Calculated properties

When Mg3ZnSe4 in P3m1 is calculated with DFT (PBE), the calculated direct gap E_g,dir is 2.047 eV.
When ordered In0.75Ga0.25N in R3m is calculated with r2SCAN meta-GGA, the density is 6.688 g cm⁻³, the mean nearest-neighbour (NN) spacing is 2.078 Å, the lattice parameter a is 3.450 Å, the unit-cell parameter c is 33.97 Å and the N-site bond length averaged over the 4 nearest neighbours is 2.118 Å.
We ran HSE03 on a 2D slab of BiTeI (under an in-plane biaxial strain of +2%) and found that its calculated VBM–CBM gap is 1.8 eV.
When ordered Sc0.25Ga0.25Al0.5N in Cm (+2.4% (010) biaxial strain) is calculated with HSE06 hybrid DFT, the calculated direct gap E_g,dir is 4.089 eV.
We ran SevenNet-0+D3(BJ) (machine-learned potential) on ZnSc2SiO6 in P21/c and found that its bulk modulus is 183 GPa.
We ran DFT (PBE) on Fe3PtPdNi in Amm2 (+0.8% uniaxial strain along [100]) and found that its lattice parameter a is 2.696 Å, its length of lattice vector b is 7.347 Å, its unit-cell parameter c is 15.96 Å, its density is 11.09 g cm⁻³, its mean nearest-neighbour (NN) spacing is 2.578 Å and its shortest Fe–neighbor distance in the first coordination shell is 2.529 Å.
When CrNbN2 in Fd-3m is calculated with PET-OMat-S (machine-learned potential), the enthalpy of formation is -0.7 eV per atom.
When Rb3Sb2Cl9 in P321 is calculated with DFT (PBEsol), the enthalpy of formation is -1.4 eV per atom.
When Bi4Mn2MgCa in Pmm2 (at 2 gigapascals) is calculated with DFT (PBEsol), the maximum local spin moment is 3.425 μB.
We ran DFT-LDA on NiAuSn8 in C222 (-2% biaxial strain in the (001) plane) and found that its mean in-plane stress σ_∥ (positive = tensile) is -3.425 GPa.
We ran DFT (PBEsol) on LiMnVF6 in P42nm (-1.5% biaxial strain in the (110) plane) and found that its magnetization M is 0.8 μB per atom.
When ZrSi2O6 in C222 is calculated with rigid-ion Morse (force field), the volume per atom is 18 A^3/atom.
We ran DFT (PBEsol) on ordered YIn0.5Ga0.5O3 in P-6m2 (-1% (0001) biaxial strain) and found that its strain perpendicular to the (0001) plane is 1.136 %.
When NiRuGe4 in R-3m is calculated with DFT (PBEsol), the enthalpy of formation is -0.2 eV per atom.
When TaBiBa2O6 in R-3 (+1% (0001) biaxial strain) is calculated with DFT (PBE), the lattice parameter a is 6.210 Å, the unit-cell parameter c is 14.71 Å, the density is 7.712 g cm⁻³, the mean nearest-neighbour (NN) spacing is 2.205 Å, the shortest O–neighbor distance in the first coordination shell is 2.020 Å and the maximum distance from O to its first-shell neighbors is 2.020 Å.
When SnMo3S4Se4 in Pmm2 (-2.25% (010) biaxial strain) is calculated with DFT-LDA (remark: doubtful), the electronic DOS in a window of about ±0.4 eV centered on the Fermi energy is 0.248 states/eV per atom.
When Sn2PbBaO6 in I-42m (+1.5% (001) biaxial strain) is calculated with DFT (PBE), the calculated direct gap E_g,dir is 1.128 eV.
When ScCsRb2F6 in I4/m (-1.2% (110) biaxial strain) is calculated with r2SCAN meta-GGA, the strain energy is 1.633 meV/atom and the mean in-plane stress σ_∥ (positive = tensile) is -0.853 GPa.
We ran WC on AgPtRu2 in P3m1 (biaxially strained by +3% in the (0001) plane, cell otherwise fixed) and found that its electronic DOS in a window of about ±0.4 eV centered on the Fermi energy is 0.776 states/eV per atom.
When SnGe5 in C2/m (-0.5% biaxial strain in the (001) plane) is calculated with DFT (PBE), the maximum distance from Sn to its first-shell neighbors is 2.678 Å and the strain perpendicular to the (001) plane is 0.378 %.
We ran DFT-LDA on CdSiN2 in Cm (remark: doubtful: it includes the strain energy of another functional's geometry) and found that its enthalpy of formation is -0.4 eV per atom.
When pyrite-type PtP2 (+1.5% (001) biaxial strain) is calculated with r2SCAN meta-GGA (remark: doubtful), the harmonic mean of the directional hole effective masses is 0.226 mₑ.
We ran MS2 on IrMgAs2 in R3m and found that its electronic DOS in a window of about ±0.2 eV centered on the Fermi energy is 0.514 states/eV per atom and its average Fermi velocity is 4.706 10⁵ m/s.
We ran rev-vdW-DF2 on ordered Sn0.5Ge0.5S2 in P-3m1 (shear strain of +3.38% between the [11-20] and [0001] directions) and found that its mean nearest-neighbour (NN) spacing is 2.508 Å, its shortest S–neighbor distance in the first coordination shell is 2.462 Å and its maximum distance from S to its first-shell neighbors is 2.566 Å.
We ran DFT-LDA on Mg3Zn3SSe5 in Cm (+2.25% biaxial strain in the (001) plane, other dimensions held) and found that its calculated VBM–CBM gap is 1.5 eV.
When CdS in F-43m (with the lattice vectors of CdSe) is calculated with PET-OMat-S (machine-learned potential), the aggregate compressional wave velocity V_P is 3.486 km s⁻¹, the v_t (polycrystal) is 2.062 km s⁻¹ and the Θ_D (elastic) is 219.2 K. Experiment gives unstrained CdS (P63mc) a longitudinal speed of sound of 4.5 km/s (300 K) and a transverse speed of sound of 1.8 km/s (300 K). Experiment gives unstrained CdS (hexagonal, P63mc) a Debye temperature of 215 K.
When PbSb in I-4m2 is calculated with DFT (PBE), the density is 8.623 g cm⁻³, the mean nearest-neighbour (NN) spacing is 3.223 Å, the lattice parameter a is 6.236 Å, the unit-cell parameter c is 3.258 Å and the Sb-site bond length averaged over the 6 nearest neighbours is 3.234 Å.
When hcp Ag in P63/mmc (+1% uniaxial strain along [0001], other dimensions held) is calculated with DFT (PBE), the mean nearest-neighbour (NN) spacing is 2.937 Å, the shortest Ag–neighbor distance in the first coordination shell is 2.937 Å and the maximum distance from Ag to its first-shell neighbors is 2.951 Å.
When Sc5BN6 in P3m1 is calculated with DFT (PBEsol), the calculated direct gap E_g,dir is 2.031 eV.
When AlIn2PAs2 in Imm2 is calculated with optB86b-vdW, the conduction-band effective mass is 0.05 mₑ.
We ran Tersoff (force field) on ordered Ge0.75Si0.25 in R3m (shear strain of +2.4% between the [0001] and [11-20] directions) and found that its softest optical mode frequency at q = 0 (negative if unstable) is 118.0 cm-1.
We ran GFN1-xTB (tight binding) on AlGaInAs3 in P3m1 (shear strain of +5.4% between the [0001] and [11-20] directions) and found that its strain energy is 2.808 meV/atom and its shear stress τ is 0.737 GPa.